1. orthorhombic AlGaNAs in Pmm2: revPBE DOS within ~0.2 eV of EF 0.153 states/eV per atom, average Fermi velocity 4.570 10⁵ m/s
2. NbWO4 in Cmmm: PBE DOS within ~0.2 eV of EF 0.480 states/eV per atom
3. tetragonal ordered CoGa0.5Al0.5 in P4/mmm, +2% equibiaxial strain in (110), other strain components zero: PBE+SOC DOS within ~0.2 eV of EF 0.575 states/eV per atom, average Fermi velocity 2.422 10⁵ m/s
4. ScSbSe2Te in R3m, +1.6% biaxial strain in the (0001) plane: PBE+D3(BJ) (remark: doubtful) DOS within ~0.2 eV of EF 0.089 states/eV per atom